Simulation summary

Nb (space group Im-3m), (001) biaxial strain, ε = -1%
functional: DFT-HSE06
density of states within about 0.2 eV of the Fermi level: 1.235 states/eV per atom
mean Fermi velocity: 6.792 10⁵ m/s

MgC2 (space group P6/mmm), fixed MgB2 cell
functional: optB88-vdW
density of states within about 0.2 eV of the Fermi level: 0.442 states/eV per atom
mean Fermi velocity: 7.252 10⁵ m/s

HfZrMoPd (space group P4mm)
functional: DFT-r2SCAN
density of states within about 0.2 eV of the Fermi level: 0.630 states/eV per atom
mean Fermi velocity: 4.139 10⁵ m/s
Drude plasma energy (mean over directions): 4.512 eV
Drude plasma energy (in the basal plane): 4.698 eV
Drude plasma energy (along c): 4.115 eV
resistivity times mean free path, ρλ (mean over directions): 12.43 10⁻¹⁶ Ω m²

Ti4W5 (space group P-3m1)
functional: DFT-r2SCAN
density of states within about 0.2 eV of the Fermi level: 1.176 states/eV per atom